First-principles data

amorphous Ga-Zn oxide (Ga:Zn = 1:1), O atom (bonded to 2 Ga and 1 Zn at 1.83 to 1.98 Å) (the lower in coupling of 2 such), defect-free, quenched sample 1 by r²SCAN (remark: such values missed their lab check; a learned potential made the glass) → nuclear quadrupole coupling constant C_Q of ¹⁷O 4.57 MHz, quadrupole asymmetry parameter η 0.10
amorphous InGaZnO4 of low density (5.53 g/cm³), O atom (bonded to 1 In, 1 Ga and 2 Zn at 1.85 to 2.28 Å), defect-free, quenched sample 1 by LAK on r2SCAN geometries (remark: such values missed their lab check; a learned potential made the glass) → nuclear quadrupole coupling constant C_Q of ¹⁷O 2.66 MHz